[DFT-PBEsol] TaMo2N3 [P-31m, trigonal], (10-10) face, 4.3 Å thick film: specific surface energy = 2.89 J/m2